At the rev-vdW-DF2 level, a (001)-oriented slab of Au1 Ba1 Mg2 (approximately 13 Å thick, indexed in the ordered unit cell, with Cd on the outermost Mg sites) shows a vacuum work function of 3.64 eV.